[r2SCAN] Sn2S3Se (Imm2): volume = 24.6 Å³ per atom
[revPBE] TiBiSc₂O₆ (No. 146): largest spin moment on one atom = 0.189 μB
[WC] SnGeSe2 (Pmn21), +1.6% biaxial strain in the (010) plane: hole mass (harmonic mean over directions) = 0.254 m_e
[PBEsol] Ti₂Mo₃Ni (No. 156), at p = 5 GPa: density of states within about 0.2 eV of the Fermi level = 1.129 states/eV per atom